First-principles data

Crystal & System & Functional & In–O(leaving group) distance [angstrom] & Magnitude of the imaginary frequency ν‡ [cm-1] \\
\hline
second transition state in the aqueous cleavage of the In-O bond of In(OH)2(H2O)-OSn(OH)3 (a cluster model of an oxide of In, Ga, Zn or Sn, such as IGZO or ITO) by H2O2 (keeping its O-O bond) & 3 further explicit waters, etchant at 1 mol/L, a path on which the metal first binds the new group; at this point: In-O breaks & B3LYP-D4/C-PCM & 3.032 & 48 \\